| formula | case | functional | closest lead–tellurium distance, charge state +2 [Å] | Pb off-site displacement, q = +2 [Å] | closest lead–tellurium distance, charge state +1 [Å] | Pb off-site displacement, q = +1 [Å] | closest lead–tellurium distance, charge state 0 [Å] | Pb off-site displacement, q = 0 [Å] |
|---|---|---|---|---|---|---|---|---|
| ZnTe | Pb_Zn center | hybrid DFT (HSE06) | 2.84 | 0.12 | 2.92 | 0.09 | 2.97 | 0.35 |